{"formula": "tetragonal CdZnSe2", "sg": "P-4m2", "xc": "MACE-MPA-0 (machine-learned potential)", "mean atomic volume [Å^3/atom]": 26.8}
{"formula": "orthorhombic Fe7Co", "sg": "Cmmm", "xc": "GGA-PBEsol", "mean atomic volume [Å^3/atom]": 10.9}
{"formula": "tetragonal Ba2SrPbO", "sg": "P4/mmm", "case": "(001) plane strained biaxially by +2.4%", "xc": "GGA-PBE", "remark": "doubtful", "E_strained − E_unstrained [meV/atom]": 5.777}
{"formula": "cubic perovskite KMnF3", "sg": "Pm-3m", "xc": "GGA-PBE", "largest on-site spin moment [Bohr magnetons]": 4.137, "lab value": "ordered moment = 5 μB (perovskite, for Mn)"}
{"formula": "monoclinic Sr4SbNbS8", "sg": "C2/m", "xc": "PET-OMat-S (machine-learned potential)", "minimum optical phonon frequency ω_min at the Γ point (imaginary modes negative) [cm⁻¹]": -154.8}
{"formula": "orthorhombic Fe4ZnB4Si", "sg": "Cmmm", "case": "antiferromagnetic order between adjacent (001) planes", "xc": "PW91", "remark": "doubtful: it includes the strain energy of another functional's geometry", "energy relative to the ferromagnetically initialized state [meV per Fe atom]": 39.84}
{"formula": "hexagonal Ga2TeSe", "sg": "P-6m2", "case": "under 4 GPa", "xc": "MACE-MPA-0+D3(BJ) (machine-learned potential)", "minimum optical phonon frequency ω_min at the Γ point (imaginary modes negative) [cm⁻¹]": 24.54}
{"formula": "tetragonal LiInSn2As4", "sg": "I-4", "case": "under 3 GPa", "xc": "GGA-PBE", "mean atomic volume [Å^3/atom]": 26.3}
{"formula": "orthorhombic Zn4SSe2Te", "sg": "Pmm2", "case": "ε_[100] = -1%, uniaxial", "xc": "GGA-PBEsol", "theoretical band gap E_g [eV]": 1.00}
{"formula": "Ru5Pt", "sg": "Pmmn", "case": "+0.75% biaxial strain in the (001) plane", "xc": "r2SCAN meta-GGA", "longest Ru–neighbour distance in the first coordination sphere [Å]": 2.745, "(001) out-of-plane strain [%]": -0.504}
{"formula": "orthorhombic GeSiO4", "sg": "Fmmm", "xc": "GGA-PBE", "CBM effective mass [m0]": 0.50}
{"formula": "tetragonal KMgSb", "sg": "P4/nmm", "xc": "PW91", "CBM effective mass [m0]": 0.28}